Computed values

Task: estimate the PBEsol result for Sr3Mg2 (P4/mmm).
Answer: lowest optical phonon at the zone centre (negative if imaginary) 36.56 cm⁻¹

Task: estimate the PBEsol result for Sc4Rh2AuCu (R-3m).
Answer: lowest optical phonon at the zone centre (negative if imaginary) 63.34 cm⁻¹

Task: estimate the MACE-MPA-0 (machine-learned potential) result for TiW2CrN2 (P4mm).
Answer: lowest optical phonon at the zone centre (negative if imaginary) 75.75 cm⁻¹

Task: estimate the PET-MAD-S 1.6 (machine-learned potential) result for Ti4Al3 (P63/m).
Answer: lowest optical phonon at the zone centre (negative if imaginary) 132.3 cm⁻¹

Q: What does PBEsol give for BeCd2SeTe2 (I-4m2)?
A: The lowest optical phonon at the zone centre (negative if imaginary) is 39.14 cm⁻¹.

Task: estimate the PBEsol result for WCuAl (P3112).
Answer: lowest optical phonon at the zone centre (negative if imaginary) 40.75 cm⁻¹

Q: What does PBEsol give for La2CuSi2 (C2/m)?
A: The lowest optical phonon at the zone centre (negative if imaginary) is 64.61 cm⁻¹.

Q: What does SevenNet-0 (machine-learned potential) give for Ta3WMo (C2/m)?
A: The lowest optical phonon at the zone centre (negative if imaginary) is 69.43 cm⁻¹.

Q: What does Stillinger-Weber (force field) give for Cd2HgSe2Te (Imm2)?
A: The lowest optical phonon at the zone centre (negative if imaginary) is 58.60 cm⁻¹.

Task: estimate the MACE-MPA-0 (machine-learned potential) result for AcHO2 (P21/m).
Answer: lowest optical phonon at the zone centre (negative if imaginary) 88.20 cm⁻¹

Q: What does PBEsol give for CaRhN (P4/mmm)?
A: The lowest optical phonon at the zone centre (negative if imaginary) is 162.8 cm⁻¹.

Q: What does PET-OMat-S (machine-learned potential) give for TiIrP (P-62m)?
A: The lowest optical phonon at the zone centre (negative if imaginary) is 57.50 cm⁻¹.